Computed values

compound	system	functional	remark	result
amorphous oxide with a metal composition of In:Ga:Zn = 1:1:2	O atom (bonded to 2 In and 2 Zn at 1.99 to 2.09 Å), defect-free, quenched sample 2	r²SCAN with semicore states	such values missed their lab check; a learned potential made the glass; the sign means little, as η is near 1	¹⁷O quadrupolar coupling constant C_Q -2.06 MHz
free-standing (-111) slab of monoclinic (P21/c) Hf₀.₅Zr₀.₅O₂ with 6 cation layers	Hf and Zr in alternate planes, bare, doped with 2 N for O and 1 O vacancy per 44 Å² cell, dopants in the second cation layer	r²SCAN+rVV10	not checked against measurements; includes a move of the O vacancy to the surface	solution energy with NH₃ consumed and H₂O released 2.827 eV per N; change in vacuum-level discontinuity on dopant incorporation (surface near the dopants minus remote surface) -0.56 eV
alpha-Ga₂O₃	substitutional As impurity at the O site, charge -1, no free-carrier scattering, 1e20 defects/cm³, 300 K, relaxation-time approximation	r²SCAN + T-matrix and Boltzmann transport	this method missed its lab check on dopants that give free carriers; the defect's scattering is probably a little low	upper cutoff frequency for 50% of the cumulative phonon thermal conductivity 2.5 THz; phonon mean free path (MFP) at which cumulative κ reaches 50% of the total 40 nm
cluster of 3 Ti atoms on adsorbate-free Si(100) in the p(2×2) buckled-dimer reconstruction	lowest form found, unreacted with the surface	PBEsol	the same calculation in r2SCAN+rVV10 missed its lab check; may include a change of the surface itself; an atom lies within the surface; rests on an intact structure that is metastable against reacting with the surface; the flat form isn't level	energy gain per atom on clustering of isolated adatoms (positive if clustering is favorable) -0.24 eV; ΔE for detaching one adatom to infinite separation on the surface 0.24 eV; formation energy per atom relative to the bulk metal 0.08 eV; average binding energy per atom of the supported cluster, free-atom reference (positive = bound) 5.74 eV
non-crystalline InGaZnO₄ formed by cooling at 3 kelvin per picosecond	O atom (bonded to 2 In and 1 Zn at 1.96 to 2.07 Å), defect-free, quenched sample 4	r²SCAN with semicore states	such values missed their lab check; a learned potential made the glass	¹⁷O quadrupolar coupling constant C_Q 4.32 MHz
clean (111) surface of copper	reaction [CH3S]* + Ru(EtCp)2 → EtCp* + [CH3S]Ru(EtCp) (Ru(EtCp)2 = bis(ethylcyclopentadienyl)ruthenium) at a full inhibitor layer of methanethiol (bound by MeSH → CH3S* + ½ H2; 6.1 per nm²), less one molecule per cell,, 1.48 nm² cell	optB88-vdW//r²SCAN+rVV10	not checked against measurements	reaction energy including product desorption, relative to the separated reactants 2.61 eV
Cu at the Σ13 symmetric tilt grain boundary of bcc Mo with boundary plane (431) and tilt axis [-111]	one solute atom per 1.01 nm²	PBEsol	the same calculation in r2SCAN missed its lab check	E_seg,min (from a bulk Mo substitutional site, negative if bound) -0.68 eV
hydrogenated amorphous SiC with 42 atomic percent hydrogen (simulated as Si₄₀C₄₄H₆₀)	one HCl molecule, at one cell's lowest site, centred 2.93 Å from the nearest atom of the undisturbed glass, closest contact H to H 1.77 Å	PBE0-D3(BJ) on r²SCAN+rVV10 geometries	not checked against measurements; the glass is a bond-switching model; for the intact gas, which may also react with the glass	dissolution energy (referenced to the free gas, negative if favorable) -0.53 eV
acac ligand detachment from Rh(acac)3* to give Rh(acac)2* + acac* on Rh(111) with O preadsorbed at 5.1 × 10¹⁴ atoms/cm²	1.57 nm² cell, acac: acetylacetonate	harmonic transition-state theory on RPBE//rev-vdW-DF2	any barrier to entering the layer is left out; DFT didn't follow the whole path; may be too fast, as any rise to the separated fragments isn't counted	log10 of the unblocked reaction probability per gas-surface encounter at 300 °C (no blocking by the layer) -41.6
V_O+H complex in a-InGaO with In:Ga = 1:5	charge +1, with H bonded to Ga at 1.59 Å, Ga at 2.09 Å, and 2.41 Å from the nearest O	r²SCAN	a learned potential made the glass; this method's wavenumbers just missed their lab check	highest harmonic vibrational frequency of H 1756 cm-1; net charge on H by Bader partitioning -0.43 e
borophosphosilicate glass with three B and two P to 14 Si (modelled as Si28B6P4O75)	one HCl molecule, at one cell's bottleneck, in a ring of 8 Si, 2 B, 1 P and 11 O atoms, centred 1.31 Å from the nearest atom of the undisturbed glass, closest contact H to O 2.19 Å	PBE0-D3(BJ) on r²SCAN+rVV10 geometries	not checked against measurements; the glass is a bond-switching model; for the intact gas, which may also react with the glass	ETS − E_gas for permeation (TS: highest point of the easiest path through the glass, gas: free-gas reference state) 1.30 eV; bottleneck energy of the easiest diffusion path through the glass, relative to the most stable site 1.70 eV
gas-phase dissociative electron attachment e⁻ + Si(iPr)4 → Si(iPr)3⁻ + iPr	-	ωB97M-V//ωB97X-D3(BJ)	not checked against measurements	thermochemical threshold at 0 K 2.43 eV
CH₂C(O)CHC(CH)O* + O* → CH₂C(O)CHC(C)O* + OH* step on the (0001) surface of Ru	-	harmonic transition-state theory on optB88-vdW//rev-vdW-DF2	the same calculation in rev-vdW-DF2 missed its lab check on barriers	log10 k_fwd (s⁻¹ per site, unit coverages) at 200 °C -2.2; log10 k_fwd (s⁻¹ per site, unit coverages) at 300 °C 0.6; log10 k_fwd (s⁻¹ per site, unit coverages) at 400 °C 2.5; log10 of the reverse rate constant in s⁻¹ at 300 °C, per site at unit coverages 4.9
gaseous IrOF3	name: trifluorooxoiridium	ωB97M-V//ωB97X-D3(BJ)	not checked against measurements; a ground state's spin is unsure	adiabatic electron affinity EA_ad 4.21 eV
α-cristobalite SiO₂(101) with 2.4 trimethylsilyl-capped oxygen atoms and 2.4 OH groups per nm²	band of the O-H stretch of OH bonded to Si (3 modes per cell), 1.6 nm² cell	rev-vdW-DF2	one of several forms of this termination	average length of the stretching bonds 0.974 angstrom
pristine (-111) facet of m-ZrO₂	surface Zr atom (bonded to 6 O, and to O of the adsorbate; 1.4 Å below the adsorbate-free surface's top heavy atom) beside intact adsorbed MoO2Cl2, coverage 0.75 per nm²	r²SCAN+rVV10	at best metastable, as a reacted form is lower	d_min(Zr–O) 2.12 angstrom; maximum bond distance r_max(Zr–O) 2.21 angstrom; surface–adsorbate Zr–O bond length 2.15 angstrom